Simulation summary

isolated Co adatom on Mo(110) with 25% Zr in the top layer
functional: r2SCAN+rVV10
remark: functionals disagree on its spin; the added element's arrangement is assumed
nearest-neighbour distance to Mo at the preferred adsorption site: 2.48 Å
Δz from the clean surface's topmost atom, at the most stable binding site: 1.47 Å
QTAIM (Bader) charge at the minimum-energy site: -0.37 e
absolute value of the Hirshfeld-projected spin moment on the adatom, most stable site: 1.98 μB